{"formula": "TiVO₄", "sg": "I4₁md", "case": "+2% uniaxial strain along [100]", "xc": "MGGAC", "density of states N(E) averaged over approximately EF ± 0.4 eV [states/eV per atom]": 0.178, "spin polarization near the Fermi level [%]": 99.91, "largest on-site spin moment [μ_B]": 1.146}
{"formula": "NbMoW₂Ru₄Co₈", "sg": "I4mm", "case": "at 2.5 GPa", "xc": "GGA-PBEsol", "density of states N(E) averaged over approximately EF ± 0.4 eV [states/eV per atom]": 0.883}
{"formula": "Al₉Y₃N₂", "sg": "P3̄m1", "case": "on the lattice of Al9In3N2", "xc": "PBEsol+SOC", "density of states N(E) averaged over approximately EF ± 0.4 eV [states/eV per atom]": 0.446}
{"formula": "V₈CrMo₃", "sg": "C2/m", "xc": "SCAN+rVV10", "density of states N(E) averaged over approximately EF ± 0.4 eV [states/eV per atom]": 1.123}